Simulation summary

## CaTaGe(101) surface in P4/nmm, 7.2 Å film
r2SCAN+SOC results
density of states within about 0.2 eV of the Fermi level: 0.625 states/eV per atom

## In3Al3P4As2 in P3m1, neutral P monovacancy (site 2 of 4), 36-atom cell
DFT-r2SCAN results
remark: doubtful: the moment doesn't fit the electron count, so bands are partly filled on this k-mesh
net spin moment of the cell: 0.875 μB
largest spin moment on one atom: 0.117 μB

## Ni2AuCu8(001) surface in C2/m, 5.5 Å film
DFT-PBEsol results
work function: 4.60 eV

## HfNb3Mo2N6 in P3m1, O incorporated on the N sublattice (site 5 of 6), 16.7% O
DFT-r2SCAN results
lattice constant a: 2.962 Å
lattice constant c: 17.29 Å
change in volume per atom: 3.394 %

## Pt3Cu4Al in R3m
EAM (force field) results
shear modulus (Hill average): 41.51 GPa
Young's modulus (Hill average): 114.4 GPa
elastic constant C11: 223.9 GPa
elastic constant C12: 128.0 GPa
elastic constant C13: 117.5 GPa
elastic constant C33: 231.9 GPa

## ZnGa8Al2 in P4/mmm, neutral Al monovacancy, 33-atom cell, from the pure elements
DFT-HSE06 results
remark: doubtful: it includes the strain energy of another functional's geometry
defect formation energy: -0.06 eV

## Pt2CuAl in P4/mmm, Rh incorporated on the Cu sublattice, 1 in 8
DFT-r2SCAN results
density of states within about 0.4 eV of the Fermi level: 0.329 states/eV per atom

## TaPd in P4/nmm, (100) surface, 4.9 Å film
PBEsol+DMFT results
largest lasting moment of a d shell in the paramagnet: 0.027 μB
largest instantaneous moment of a d shell: 0.795 μB
mass enhancement of the quasiparticles: 1.011